First-principles data

When Ca3Hg2In [No. 123] is calculated with r2SCAN, the R(450 nm) is 56 %, the R(550 nm) is 61 %, the R(633 nm) is 69 % and the R(650 nm) is 69 %.